First-principles data

formula & symmetry & theory & result \\
\hline
2H delafossite copper aluminum oxide & - & r2SCAN meta-GGA & per-axis rms displacement of Cu atoms from equilibrium at 0 K 0.045 angstrom; per-axis rms displacement of Al atoms from equilibrium at 0 K 0.042 angstrom; per-axis rms displacement of O atoms from equilibrium at 0 K 0.048 angstrom \\
barium germanate & P2₁2₁2₁ & r2SCAN meta-GGA & per-axis rms displacement of Ba atoms from equilibrium at 0 K 0.040 angstrom; per-axis rms displacement of Ge atoms from equilibrium at 0 K 0.038 angstrom; per-axis rms displacement of O atoms from equilibrium at 0 K 0.064 angstrom \\
AlN & Fm-3m & r2SCAN meta-GGA & per-axis rms displacement of Al atoms from equilibrium at 0 K 0.042 angstrom; per-axis rms displacement of N atoms from equilibrium at 0 K 0.047 angstrom \\
ErCsS₂ & R3̄m & r2SCAN+rVV10 & per-axis rms displacement of Cs atoms from equilibrium at 0 K 0.045 angstrom; per-axis rms displacement of Er atoms from equilibrium at 0 K 0.034 angstrom; per-axis rms displacement of S atoms from equilibrium at 0 K 0.051 angstrom \\
MgCdS2 & I-42d & r2SCAN meta-GGA & per-axis rms displacement of Mg atoms from equilibrium at 0 K 0.060 angstrom; per-axis rms displacement of Cd atoms from equilibrium at 0 K 0.046 angstrom; per-axis rms displacement of S atoms from equilibrium at 0 K 0.054 angstrom \\
PbFeGe₃O₇(OH)₂·H₂O & P2₁/m & r2SCAN+U & per-axis rms displacement of Pb atoms from equilibrium at 0 K 0.037 angstrom; per-axis rms displacement of Fe atoms from equilibrium at 0 K 0.043 angstrom; per-axis rms displacement of Ge atoms from equilibrium at 0 K 0.035 angstrom; per-axis rms displacement of O atoms from equilibrium at 0 K 0.060 angstrom; per-axis rms displacement of H atoms from equilibrium at 0 K 0.137 angstrom \\
Sr₆Te₃Se₂S & C2/m & r2SCAN+rVV10 & per-axis rms displacement of Sr atoms from equilibrium at 0 K 0.044 angstrom; per-axis rms displacement of Te atoms from equilibrium at 0 K 0.040 angstrom; per-axis rms displacement of Se atoms from equilibrium at 0 K 0.045 angstrom; per-axis rms displacement of S atoms from equilibrium at 0 K 0.057 angstrom \\
SrCaMgSbP & Cmc21 & r2SCAN+rVV10 & per-axis rms displacement of Sr atoms from equilibrium at 0 K 0.046 angstrom; per-axis rms displacement of Ca atoms from equilibrium at 0 K 0.053 angstrom; per-axis rms displacement of Mg atoms from equilibrium at 0 K 0.058 angstrom; per-axis rms displacement of Sb atoms from equilibrium at 0 K 0.039 angstrom; per-axis rms displacement of P atoms from equilibrium at 0 K 0.054 angstrom \\